DFT results

Task: estimate the PBEsol result for V_Co^0 in TaCo2Ni in P4/mmm (32-atom simulation cell, with respect to the elemental phases).
Answer: defect formation enthalpy ΔH_f 2.00 eV

Task: estimate the MACE-MPA-0 (machine-learned potential) result for a neutral Si vacancy in GdFeSi in P4/nmm (24-atom cell, from the pure elements).
Answer: defect formation enthalpy ΔH_f 3.72 eV

Task: estimate the SevenNet-l3i5+D3(BJ) (machine-learned potential) result for V_Cd^0 (site 5 of 8) in Cd4SSe2Te in R3m (48-atom simulation cell, with respect to the elemental phases).
Answer: defect formation enthalpy ΔH_f 2.71 eV

Q: What does PBEsol give for V_Na^0 (site 2 of 3) in Na3MoO3F3 in R3 (30-atom simulation cell, with respect to the elemental phases)?
A: The defect formation enthalpy ΔH_f is 5.54 eV.